First-principles data

an O vacancy with 2 N in place of 2 O beside it near the interface of amorphous HfO2 on monolayer WS2 (d_int = 1.1 Å (in a-HfO2, from interface #1)) was studied in HSE06+D3(BJ) (remark: one site in one model; a metastable level; involves a charge at which two N have bonded as N2 or its anion; a nearby site is lower; a lower state of another sort isn't counted; includes a wider rearrangement of the stack; this method missed its lab check), where its transition level above valence band of monolayer WS2 (+3/+2) equals 1.32 eV.